The (Ga_Al + Y_Al) complex in alpha-Al₂O₃ (charge -2, atom: Y with 6 O at 2.15 to 2.21 Å and 1 Ga at 2.60 Å, part of the defect) was studied in PBEsol ΔSCF on r²SCAN geometries (remark: such values missed their lab check, which had only other elements; less sure, as charge may have moved towards the hole), where its ΔE_B(Y 3d) relative to Y_Al (q = 0) equals -2.57 eV.
The (Na_Sn + Y_Sn) complex in alpha-SnO (No. 129) (charge 0, atom: Y with 4 O at 2.16 to 2.24 Å, part of the defect) was studied in r²SCAN ΔSCF (remark: such values missed their lab check, which had only other elements; less sure, as charge may have moved towards the hole), where its ΔE_B(Y 3d) relative to Y_Sn (q = +1) equals -0.37 eV and its Y 3d XPS shift due to final-state effects (referenced to yttrium substituting for tin in the +1 charge state) equals 0.06 eV.
Within r²SCAN ΔSCF, the (Mg_Hf + Y_Hf) complex in ordered Hf₀.₅Zr₀.₅O₂ (No. 7) (polar orthorhombic phase, Hf and Zr in alternate (001) planes, charge -1, atom: Y with 7 O at 2.14 to 3.05 Å, part of the defect) (remark: such values missed their lab check, which had only other elements) is found to have a ΔE_B(Y 3d) relative to Y_Hf (q = -1) of 0.29 eV, an initial-state Y 3d binding-energy shift with respect to the Y_Hf defect with charge -1 of 0.33 eV and an Y 3d XPS shift due to final-state effects (referenced to yttrium substituting for hafnium in the -1 charge state) of -0.04 eV.